rock-salt rubidium bromide (Fm-3m, no. 225), under biaxial strain of +1.5% in the (110) plane
functional: DFT-PBE
static k value: 6
experiment: unstrained RbBr (rock salt, Fm-3m): static permittivity = 5

ordered W0.5Mo0.5Se2 (P-6m2, no. 187), under biaxial strain of -1.2% in the (0001) plane
functional: GLLB-SC
m_e*: 0.47 m₀

ordered NaBr0.75Cl0.25 (Pm-3m, no. 221)
functional: DFT (r2SCAN)
volume: 25 Å^3/atom

wurtzite aluminium antimonide, under biaxial strain of +1% in the (11-20) plane
functional: GW (G₀W₀@PBEsol)
theoretical electronic band gap: 1.5 eV
experiment: unstrained AlSb (sphalerite, F-43m): band gap = 1.6 eV (298 K)

RbCaBr2I (Pmma, no. 51)
functional: DFT-PBE
longest Rb–neighbour distance in the first coordination sphere: 4.251 Å

Fe2Co3Pt3 (Pmmm, no. 47)
functional: MACE-MPA-0 (machine-learned potential)
K_0: 210 GPa

Sr2InSbN4 (C2/m, no. 12), under biaxial strain of -0.75% in the (001) plane
functional: PET-OMat-S (machine-learned potential)
E_strain: 1.117 meV atom⁻¹
mean biaxial stress (tension positive): -1.646 GPa

CaCdMg10 (P6/mmm)
functional: DFT (LDA)
remark: doubtful
DOS within ~0.4 eV of E_F: 0.475 states/eV per atom